Formula  Symmetry  Case  Functional  Remark  Result
Ga₄PdPtSc₂(010)  Amm2, #38  film thickness 4.2 Å  HSE06 hybrid DFT  doubtful: it includes the strain energy of another functional's geometry  surface energy σ 1.49 J m-2
Hf₂La₂O₅Se₂(101)  I4/mmm, #139  film thickness 8.0 Å  r2SCAN meta-GGA  -  surface energy σ 0.97 J m-2
Bi2SSe2  R3m  sheet, 3 layers  DFT-LDA  doubtful  EA 6.31 eV
Rh₇Cr₃(110)  C2/m, #12  film thickness 14.4 Å  vdW-DF-cx  not the ground state; doubtful: it includes the strain energy of another functional's geometry  surface energy σ 3.15 J m-2
VTi₂WC₄(010)  C2/m, #12  film thickness 4.5 Å  r2SCAN meta-GGA  -  electron work function 4.27 eV
Co2In3  P-3m1  neutral In vacancy (11-fold site), 30-atom cell  HISS  doubtful  total spin moment per cell 20.04 Bohr magnetons
Ga₆Fe₆Y  Immm, #71  neutral vacancy on the Ga sublattice (site 3 of 3), supercell size: 26 atoms, reference: pure elements  DFT-LDA  doubtful: it includes the strain energy of another functional's geometry  formation energy E_f 2.92 eV
In₂Pt₄LaCa  P6̄m2, #187  -  vdW-DF3-opt2  -  DOS within ~0.4 eV of EF 0.433 states/eV per atom
In4AlP2Sb3  Cm  (010) surface, 8.7 Å film  HISS  -  ionisation energy 5.47 eV
V2PdNi  Cmmm  -  DFT (PBEsol)  -  elastic Debye temperature θD 480.8 K
Cu₄Sr₄Si₃Ge₅  Cm, #8  -  HSE12s  -  calculated electronic band gap 0.00 eV
RuAl2  Fddd  Mn substituting for Ru, 12.5% Mn  DFT (PBEsol)  -  total spin moment per cell 0.926 Bohr magnetons; max. atomic spin moment ms 1.102 Bohr magnetons
ZrBi₂SrO₆  R3, #146  -  DFT (PBEsol)  -  CBM effective mass 0.85 m_e
Pb₄Sr₂O₄BrCl₃  P1, #1  -  DFT-LDA  -  cell volume per atom 22.7 Å3/atom
Co₄Se₃S₅  R3, #146  -  SCAN  doubtful: it includes the strain energy of another functional's geometry  formation enthalpy -0.34 eV atom⁻¹
Pd₄ZrHf₂Si₄  C2/m, #12  neutral Si self-interstitial, supercell size: 33 atoms, reference: pure elements  DFT (PBEsol)  -  formation energy E_f 2.98 eV
orthorhombic divanadium pentoxide  Pmmn, #59  Te at the vanadium position, 1-in-8 replacement  r2SCAN meta-GGA  -  average distance from the dopant site to its 5 nearest neighbors 1.893 Å
hexagonal dilithium peroxide  P6₃/mmc, #194  Ti at the Li position (site 2 of 2), 1-in-16 replacement  DFT (PBEsol)  -  cell length a 3.062 Å; c lattice constant 8.153 Å; average distance from the dopant site to its 6 nearest neighbors 1.964 Å; per-atom volume change ΔV/V0 3.537 %
Sc₂Ba₂O₅  P4/mmm, #123  Sr at the Ba position (8-fold site), 1-in-8 replacement  HSE06 hybrid DFT  -  calculated largest Eg near the Fermi energy 3.104 eV; calculated energy gap between occupied and unoccupied states 3.104 eV
Pb₂Pt₅Hf  I4/mmm, #139  -  r2SCAN meta-GGA  -  DOS within ~0.4 eV of EF 0.446 states/eV per atom; GH 34.38 GPa; aggregate Young's modulus Y (VRH) 96.40 GPa; Poisson's ratio νH in the Hill approximation 0.402; polycrystalline P-wave velocity 3.434 km s⁻¹; transverse elastic wave velocity in the polycrystal 1.391 km s⁻¹
WHfSi  Pnma, #62  Ta at the Hf position, 1-in-8 replacement  optB88-vdW  -  DOS within ~0.4 eV of EF 0.430 states/eV per atom
Bi₂CaO₆  P3̄1m, #162  -  MACE-MPA-0 (machine-learned potential)  -  C44 32.36 GPa; Poisson's ratio νH in the Hill approximation 0.306; polycrystalline P-wave velocity 4.393 km s⁻¹; transverse elastic wave velocity in the polycrystal 2.321 km s⁻¹; elastic Debye temperature θD 310.5 K
In₂Y₆C(111)  Fm3̄m, #225  film thickness 11.2 Å  HSE06 hybrid DFT  -  DOS within ~0.2 eV of EF 0.507 states/eV per atom
Co₃Rh₂Ru₂  R3m, #160  -  PET-OMat-S (machine-learned potential)  -  bulk modulus K 198 GPa
NiCo₃V₂Si₆  R3m, #160  -  HISS  -  DOS within ~0.4 eV of EF 0.235 states/eV per atom
Zn₅Pd(010)  Amm2, #38  film thickness 8.4 Å  DFT (PBEsol)  -  surface energy σ 1.14 J m-2
Zn₅NiTi₂  I4/mmm, #139  -  HSE06 hybrid DFT  doubtful: it includes the strain energy of another functional's geometry  formation enthalpy -0.15 eV atom⁻¹
BaCu3O4  Cmmm  Au substituting for Cu (site 2 of 2), 1 in 12  r2SCAN meta-GGA  -  DOS within ~0.4 eV of EF 0.172 states/eV per atom; spin polarization around the Fermi energy -10.84 %; total spin moment per cell 4.187 Bohr magnetons; max. atomic spin moment ms 0.559 Bohr magnetons
Hf3TiPd2  P4mm  (110) surface, 4.6 Å film  DFT (PBEsol)  -  electron work function 4.13 eV
Ga₅In₃P₈  Amm2, #38  -  HSE06 hybrid DFT  -  calculated largest Eg near the Fermi energy 1.955 eV; calculated energy gap between occupied and unoccupied states 1.955 eV
Fe2Al  -  (0001) film, about 10 Å thick ({111} on the underlying cubic axes), with Mn for the outermost Fe  r2SCAN meta-GGA  -  DOS within ~0.2 eV of EF 0.466 states/eV per atom; spin polarization around the Fermi energy -4.28 %; max. atomic spin moment ms 3.771 Bohr magnetons
NbCrN  P4/nmm  neutral N vacancy, 24-atom cell  r2SCAN+SOC  -  DOS within ~0.4 eV of EF 0.437 states/eV per atom